DFT results

Task: estimate the DFT-HSE06 result for CaMnO5As [P212121].
Answer: maximum magnitude of the atomic-sphere moment μ(Mn) 3.28 μ_B